c-silicon, substitutional Zn impurity, μ$_i$ = μ$_i$(pure element) for every species by HSE06 (remark: not checked against measurements) → defect formation energy E^f for a mid-gap Fermi level 2.06 eV, ground-state defect charge for E$_F$ − E$_V$ = E$_g$/2 -1 e, defect formation energy at the valence band maximum (q = -1) 2.63 eV, defect formation energy at the valence band maximum (q = -2) 3.43 eV
antiferroelectric lead zirconate, Pb-site Fe, 4-fold oxygen-coordinated 4g site, mean bond distance 2.50 Å, atomic chemical potentials fixed at their elemental reference values by HSE06 (remark: a hybrid suits this metal reservoir poorly; not checked against measurements) → defect formation energy E^f for a mid-gap Fermi level -0.19 eV, ground-state defect charge for E$_F$ − E$_V$ = E$_g$/2 0.00 e, defect formation energy at the valence band maximum (q = +3) -2.68 eV, defect formation energy at the valence band maximum (q = +2) -2.43 eV, defect formation energy at the valence band maximum (q = +1) -1.79 eV, defect formation energy at the valence band maximum (q = 0) -0.19 eV
ordered AlSb$_{0.75}$As$_{0.25}$ [P-43m], Al-site Li, ordered alloy, chemical potentials referenced to the elemental phases by HSE06 (remark: not checked against measurements) → defect formation energy E^f for a mid-gap Fermi level 0.93 eV, ground-state defect charge for E$_F$ − E$_V$ = E$_g$/2 -2 e, defect formation energy at the valence band maximum (q = -1) 1.87 eV, defect formation energy at the valence band maximum (q = -2) 2.36 eV
ordered Mg$_{0.5}$Zn$_{0.5}$Se [P-4m2], Zn-site Zr, ordered alloy, chemical potentials referenced to the elemental phases by rev-vdW-DF2 with HSE06 band edges (remark: not checked against measurements) → defect formation energy E^f for a mid-gap Fermi level -0.02 eV, ground-state defect charge for E$_F$ − E$_V$ = E$_g$/2 2 e